Simulation summary

According to r²SCAN+rVV10, orthorhombic CoNiGeSi (#26) (with the lattice vectors of PdNiGeSi) has an electronic DOS in a window of about ±0.2 eV centered on the Fermi energy of 0.354 states/eV per atom.